When B$_\text{O}$ in hexagonal lanthanum oxide (P$\bar{3}$m1, No. 164) (1a site, nearest neighbours 6 La + 6 O, d$_{avg}$ = 2.94 Å) is calculated with DD-RSH-CAM, the nearest-neighbour B–La distance, charge state -1 is 2.75 Å, the off-center displacement of B (charge state -1) is 0.00 Å, the nearest-neighbour B–La distance, charge state -2 is 2.74 Å, the off-center displacement of B (charge state -2) is 0.00 Å, the nearest-neighbour B–La distance, charge state -3 is 2.70 Å and the off-center displacement of B (charge state -3) is 0.00 Å.